DFT results

crystal, space group, functional, result
CuGa2AsS2, "I-4m2, tetragonal", PET-MAD-S 1.6 (machine-learned potential), average volume per atom 20 A^3/atom
Ti2VAu, P42/mmc, HSE06, C33 361.5 GPa; C44 88.46 GPa; ν (Hill average) 0.256; polycrystalline longitudinal elastic wave velocity vl 5.735 km/s; polycrystalline transverse sound velocity 3.284 km/s; Debye temperature from elastic constants 435.6 K